Simulation summary

rhombohedral Ag3TeS3I [R3m] by r2SCAN+rVV10 → distance to the next valence band 0.00 eV
tetragonal InMnTiHf [P4mm] by r2SCAN → mean spins within spheres (Mn) 2.60 μB
monoclinic C20H15BrO3S [P2_1] by r2SCAN+rVV10 → quadrupole coupling size (Br) 572 MHz, highest NQR line (Br) 287 MHz
CaZn2Ge2 [I4/mmm] by r2SCAN → mean Bader charge (Ca) 1.42 e, mean Bader charge (Zn) 0.14 e, mean Bader charge (Ge) -0.85 e
triclinic Re3NiLa5O16 [P-1] by HSE06 → theoretical band gap 1.44 eV
orthorhombic AlCo3Y3 [Cmcm] by r2SCAN → electrons per atom (filled shells, Y 4d) 2.1, band centre from the Fermi level (filled shells, Y 4d) -1.88 eV, electrons per atom (filled shells, Co 3d) 7.9, band centre from the Fermi level (filled shells, Co 3d) -2.02 eV, electrons per atom (filled shells, Al 3p) 2.5, band centre from the Fermi level (filled shells, Al 3p) -2.47 eV
tetragonal V2La3N6 [I4/mmm] by r2SCAN → electrons per atom (filled shells, La 5d) 1.4, band centre from the Fermi level (filled shells, La 5d) -3.81 eV, electrons per atom (filled shells, La 4f) 0.2, band centre from the Fermi level (filled shells, La 4f) -2.82 eV, electrons per atom (filled shells, V 3d) 3.1, band centre from the Fermi level (filled shells, V 3d) -4.22 eV
Ti3V2Sb(PO4)6 [R3] by r2SCAN+U → shear modulus 61.9 GPa, Young's modulus 156 GPa, Poisson ratio 0.26, density 3.48 g/cm³, hydrostatic bulk modulus 105 GPa, universal anisotropy index 0.23
rhombohedral CuCa2O2Br [R-3m] by HSE06 → theoretical band gap 4.19 eV
monoclinic HfCu2K2Se4 [C2/m] by r2SCAN + spin-orbit coupling → valence spin splitting 0.00 meV, valence spin splitting coefficient α 0.00 eV Å, conduction spin splitting 0.00 meV, conduction spin splitting coefficient α 0.00 eV Å
orthorhombic GaCuNb [Amm2] by r2SCAN → unscreened plasma energy of free electrons 2.75 eV, lowest plasmon 17.43 eV, plasmonic quality −ε1/ε2 at 633 nm 0.11, sunlight absorbed by an opaque piece 41 %, daylight through a 10 nm film 23 %, width of hyperbolic range 0.00 eV
Mg4Pt2Ag3 [C2/m] by r2SCAN → shear modulus 21.8 GPa, Young's modulus 60.7 GPa, Poisson ratio 0.39, density 8.92 g/cm³, hydrostatic bulk modulus 95.2 GPa, universal anisotropy index 40
tetragonal UHg2Cl5 [I4/mmm] by r2SCAN+rVV10 → net moment 0.20 μB per atom
hexagonal Bi2PtLa6 [P-62m] by r2SCAN+rVV10 → net spin moment (with spin-orbit coupling) 1.03 μB per formula unit
hexagonal Ga2InCu2 [P6_3/mmc] by r2SCAN → states at the Fermi level 0.36 per eV per atom
tetragonal Sn4Au4Zr3 [I-42m] by r2SCAN → r2SCAN gap without the coupling 0.50 eV
BaRuZn2Ge [P4/mmm] by r2SCAN → states at the Fermi level per eV per atom of its element (Ba 5d) 0.64, states at the Fermi level per eV per atom of its element (Ru 4d) 0.29, states at the Fermi level per eV per atom of its element (Zn 3d) 0.007, states at the Fermi level per eV per atom of its element (Ge 4s) 0.003, states at the Fermi level per eV per atom of its element (Ge 4p) 0.19
triclinic NiLiCl4 [P-1] by r2SCAN+U+rVV10 shifted to the HSE06 gap → theoretical onset above band gap 0.10 eV, onset of direct absorption at 10 per μm 1.65 eV, efficiency of an ideal solar cell 0.5 μm thick by direct absorption 28.3 %
goosecreekite (CaAl2Si6O16·5H2O) by r2SCAN → elastic constant (C44) 35.5 GPa, elastic constant (C55) 26.7 GPa, elastic constant (C66) 31.1 GPa, elastic constant (C15) -3.7 GPa, elastic constant (C25) -14.9 GPa, elastic constant (C35) -5.3 GPa
orthorhombic K2SnCl4·H2O [Pnma] by r2SCAN shifted to the HSE06 gap → onset of direct absorption at 1 per μm 4.73 eV, theoretical onset above band gap 0.03 eV, onset of direct absorption at 10 per μm 4.92 eV, direct absorption at 589 nm 0.00 per μm, efficiency of an ideal solar cell 0.5 μm thick by direct absorption 0.0 %
rhombohedral PuLiF6 [R-3] by r2SCAN shifted to the HSE06 gap → refractive index at long wavelengths 1.59, electronic permittivity 2.54, refractive index at 589 nm 1.61, birefringence at long wavelengths 0.002, birefringence at 589 nm 0.002, Abbe number 43
monoclinic NaVAsO7C [P2_1] by r2SCAN+U → mean Bader charge (Na) 0.91 e, mean Bader charge (V) 2.26 e, mean Bader charge (C) 2.34 e, mean Bader charge (As) 2.88 e, mean Bader charge (O) -1.20 e
tetragonal CsGeIBr2 [P4/mmm] by r2SCAN+rVV10 shifted to the HSE06 gap → refractive index at 589 nm (across c) 2.98, refractive index at 589 nm (along c) 3.42
HfTi5Pd6 [Cmmm] by r2SCAN → magnetisation 0.020 T, spin polarisation at Fermi level 1 %